First-principles data

CaHAs (Pnma) was studied in DD-r²SCANH, where its calculated band gap equals 1.54 eV.
Within r²SCAN+rVV10, CaZnP (C2/m) is found to have a formation energy of -0.90 eV per atom.
Within MACE-MPA-0 (machine-learned potential), Cu₂Lu₂STe₃ (C2) (remark: without LO-TO splitting) is found to have a highest zone-center phonon frequency of 324 cm⁻¹.
Within PBEsol, Sr₂BaPbS₄ (P2/m) is found to have a hole mass (harmonic mean over directions) of 0.730 m_e, a shear modulus (Hill average) of 29.97 GPa, a Young's modulus (Hill average) of 75.61 GPa, a Poisson's ratio (Hill average) of 0.261 and a longitudinal speed of sound in a polycrystal of 4.371 km/s.
Within HSE06, K₂Li₂SeTe (P4mm) (remark: doubtful: it includes the strain energy of another functional's geometry) is found to have a formation energy of -1.26 eV per atom.
Within PBEsol, Hf₂CGe (R3m) (remark: without LO-TO splitting) is found to have a highest zone-center phonon frequency of 604 cm⁻¹.
PbSiN2 (I-42d) was studied in r²SCAN, where its calculated band gap equals 0.53 eV.
Within PBEsol, WN2 (P-6m2) (+2.4% biaxial strain in the (10-10) plane, other dimensions held) (remark: doubtful) is found to have a static dielectric constant of 14.5.
LaCuAs₂ (R3̄m) was studied in r²SCAN, where its Drude plasma energy (mean over directions) equals 4.709 eV, its Drude plasma energy (in the basal plane) equals 5.324 eV, its Drude plasma energy (along c) equals 3.137 eV, its resistivity times mean free path, ρλ (mean over directions) equals 14.80 10⁻¹⁶ Ω m², its resistivity times mean free path, ρλ (in the basal plane) equals 11.80 10⁻¹⁶ Ω m² and its resistivity times mean free path, ρλ (along c) equals 30.02 10⁻¹⁶ Ω m².
MnFe₂Ru (I4/mmm) was studied in optPBE-vdW, where its density of states within about 0.2 eV of the Fermi level equals 1.637 states/eV per atom, its mean Fermi velocity equals 3.199 10⁵ m/s, its shear modulus (Hill average) equals 142.0 GPa, its Young's modulus (Hill average) equals 364.4 GPa, its elastic constant C11 equals 391.1 GPa and its elastic constant C12 equals 231.1 GPa.
SnHf₂SiO₈ (P2/m) was studied in PBEsol, where its bulk modulus equals 221 GPa.
Within N12-SX, GaBrCl2 (P1) (on the lattice of InBrCl2) is found to have a calculated smallest direct gap of 3.921 eV.
Al2GaN2As (P3m1) was studied in PET-OMat-S (machine-learned potential), where its elastic constant C44 equals 48.44 GPa, its Poisson's ratio (Hill average) equals 0.323, its Vickers hardness (empirical estimate) equals 7.040 GPa, its longitudinal speed of sound in a polycrystal equals 6.343 km/s, its transverse speed of sound in a polycrystal equals 3.244 km/s and its elastic Debye temperature equals 447.2 K.
Within r²SCAN, Ga₃GeCN₃ (Pm) (under an applied pressure of 1.5 GPa) is found to have a lowest optical phonon at the zone centre (negative if imaginary) of 143.1 cm⁻¹, a mean electronic relative permittivity of 5.887 and a long-wavelength refractive index (mean over directions) of 2.426.
Within r²SCAN, Ba3GeS5 (P-43m) is found to have a static dielectric constant of 9.6.
Within HSE06, Zr₃ScAu₄ (I4mm) is found to have a density of states within about 0.4 eV of the Fermi level of 0.509 states/eV per atom, a shear modulus (Hill average) of 57.82 GPa, a Young's modulus (Hill average) of 150.4 GPa, a highest zone-centre vibration of the computed cell of 235.6 cm⁻¹, a Poisson's ratio (Hill average) of 0.301 and a longitudinal speed of sound in a polycrystal of 4.187 km/s.
Within HSE06, Au2Pd2In (C2/m) is found to have a calculated band gap of 0.00 eV.
TaCo₃S₄ (P4̄3m) was studied in MACE-MPA-0 (machine-learned potential) (remark: not the ground state), where its longitudinal speed of sound in a polycrystal equals 4.326 km/s, its transverse speed of sound in a polycrystal equals 2.353 km/s and its elastic Debye temperature equals 299.7 K.
Within r²SCAN+rVV10, WTaNbRu₃ (P4mm) is found to have a calculated band gap of 0.00 eV.
GdFe₂Si₂ (I4/mmm) (using the LaFe₂Si₂ cell parameters) was studied in PBEsol, where its density of states within about 0.2 eV of the Fermi level equals 0.957 states/eV per atom, its spin polarisation near the Fermi level equals 7.13 % and its largest spin moment on one atom equals 6.988 μB.
Within LDA, RbAuF₆ (R3̄m) (remark: without LO-TO splitting) is found to have a highest zone-center phonon frequency of 632 cm⁻¹.
In the lab, unstrained BaSi2 (phase not stated) shows a band gap of 1.3 eV (approximate value). trigonal BaSi₂ (P3̄m1) (-2.4% strain along [112̄0], no Poisson relaxation) was studied in r²SCAN+SOC, where its calculated band gap equals 0.00 eV.
Within r²SCAN, LaAg2Al2 (I4/mmm) (at 1.5 GPa) is found to have a lowest optical phonon at the zone centre (negative if imaginary) of 65.31 cm⁻¹.
PbB₂Se₃S (C2) was studied in TASK (remark: doubtful), where its mean electron effective mass equals 0.77 electron masses.
MgCd₂Zn₃S₆ (Cm) was studied in LDA (remark: doubtful: it includes the strain energy of another functional's geometry), where its formation energy equals -0.88 eV per atom.
Within PBEsol, LiYS₂ (I4₁/amd) (under biaxial strain of -1.6% in the (001) plane) (remark: without LO-TO splitting) is found to have a highest zone-center phonon frequency of 323 cm⁻¹.
Within BLYP, MgCdS2 (I-42d) is found to have a calculated band gap of 2.21 eV.
Within WC, Ga (P-1) is found to have a density of states within about 0.4 eV of the Fermi level of 0.368 states/eV per atom.
CsKScBiSe₄ (P2/m) was studied in PET-OMAD-S (machine-learned potential), where its formation energy equals -1.19 eV per atom.
Within PBEsol, AuInAt₄ (I4̄) is found to have an elastic Debye temperature of 81.31 K.
ZnSnSe₃ (R3̄) was studied in r²SCAN (remark: doubtful), where its static dielectric constant equals 13.3.
Within MS0, Nb₂ZnC (P6₃/mmc) (remark: doubtful: it includes the strain energy of another functional's geometry) is found to have a formation energy of -0.37 eV per atom.